Compound	Space group	Theory	Result	experimental value
tetragonal Ga₂AlPAs₂	I4̄m2	GGA-PBEsol	lowest optical phonon at the zone centre (negative if imaginary) 80.30 cm⁻¹; mean lattice thermal conductivity at 300 K 35.50 W/(m K); lattice thermal conductivity across the c axis at 300 K 39.62 W/(m K); mean lattice thermal conductivity at 300 K with a single isotope of each element 36.30 W/(m K)	-
cubic NaLi₂Sb	Fm3̄m	r2SCAN+D3(BJ)	formation energy -0.7 eV/atom	-
AuCu3-type LaPd₃	-	r²SCAN	mean Fermi velocity 7.819 10⁵ m/s; Drude plasma energy (mean over directions) 4.606 eV; resistivity times mean free path, ρλ (mean over directions) 19.01 10⁻¹⁶ Ω m²	-
B1 BaS	-	PBE0	computed smallest direct gap 4.064 eV	smallest direct gap 3.94 eV (NaCl structure, 2 K, at X)